Calculated properties

compound  space group  system  functional  remark  result
trigonal AgCoRu2 (11-20) surface  No. 156  8.1 Å thick film  DFT (r2SCAN)  -  density of states within about 0.2 eV of the Fermi energy 0.766 states/eV per atom; spin polarization near EF -11.94 %; largest local spin magnetic moment μ_spin 2.125 Bohr magnetons
monoclinic Pd2RbCs3Se4  No. 8  -  vdW-DF-cx  -  CBM effective mass 0.87 m_e
trigonal Al6PAs3Sb2  No. 156  neutral aluminum monovacancy (VAl) (site 5 of 6), supercell of 48 atoms  AM05  doubtful  calculated maximum gap around the Fermi energy 0.244 eV
Ag8Sb  I4/mmm  -  hybrid DFT (HSE06)  -  density of states within about 0.2 eV of the Fermi energy 0.229 states/eV per atom